Computed values

At the GGA-PBEsol level, Sb replacing S (Sb$_{S}$) in Be$_{2}$SSe (space group I-42d) (1 in 8) shows a substitution energy of 3.89 eV.
At the HSE06 level, KYSiSe$_{4}$ (space group P2$_{1}$) shows a mean Se NN distance of 2.261 Å.
At the SevenNet-0 (machine-learned potential) level, a neutral Zn-site vacancy (V$_{Zn}$) in BaCaZnS$_{3}$ (space group Cmcm) (36-atom cell, from the pure elements) shows a formation energy of 2.58 eV.
According to r²SCAN-L, Pd replacing Co (Pd$_{Co}$) in L12 VCo$_{3}$ (1 in 24) has a density of states N(E) averaged over approximately E$_{F}$ ± 0.4 eV of 0.929 states/eV per atom.
At the GGA-PBEsol level, Nb$_{5}$V$_{3}$C$_{3}$N$_{5}$ (space group P3m1) shows a density of states N(E) averaged over approximately E$_{F}$ ± 0.4 eV of 0.511 states/eV per atom.
At the PET-OMat-S+D3(BJ) (machine-learned potential) level, Ga4TeSeS2 (space group Pm) (remark: without LO-TO splitting) shows a top zone-centre optical mode of 329 cm⁻¹.
At the LDA level, the (11-20) surface of NiAgCu2 (space group R-3m) (5.2 Å film) (remark: doubtful: it includes the strain energy of another functional's geometry) shows a γ$_{surf}$ of 2.19 J/m2.
At the GGA-PBEsol level, a (10-10)-cut slab of Fe$_{6}$Co$_{5}$Ni (about 10 Å thick ({211} on the underlying cubic axes), with Ru for the outermost Fe) (remark: doubtful: the cells may differ in a second way, such as a distortion that only some of them made, so their differences needn't come from the stated change) shows a work function Φ of 4.61 eV.
At the GGA-PBEsol level, Cl replacing F (Cl$_{F}$) in RbH$_{2}$OF (space group Pnma) (1 in 8) shows a calculated largest eigenvalue gap in the neighborhood of the Fermi level of 5.230 eV and a calculated HOMO-LUMO energy gap ΔE$_{HL}$ of 5.230 eV.
According to PET-OMat-S (machine-learned potential), Sc$_{4}$Co$_{6}$InGa (space group P-3m1) has a polycrystalline shear wave velocity of 2.207 km s⁻¹ and a Debye temperature Θ$_{D}$ from the average sound velocity of 300.9 K.
According to HSE12s, the (001) surface of MnGa12 (space group Im-3) (7.5 Å film) has a spin polarisation in the vicinity of the Fermi level of -4.31 % and a highest spin moment of any atom of 4.129 Bohr magnetons.
According to HSE06, a neutral Ta vacancy (site 2 of 5) in Ta5Nb3C4 (space group Cm) (36-atom cell) has a density of states N(E) averaged over approximately E$_{F}$ ± 0.4 eV of 0.288 states/eV per atom.